Compound	Space group	Case	Method	Bond length Li-Al (at the defect, 64-site cell, one k-point) [Å]	Mean distance from Al to 4 Ge neighbours (for the defect's Al, 64-site cell, one k-point) [Å]
diamond-cubic Ge	Fd-3m	complex of a lithium interstitial and substitutional aluminum, at the experimental lattice parameters, charge state 0, C_3v symmetry	RPBE	2.549	2.455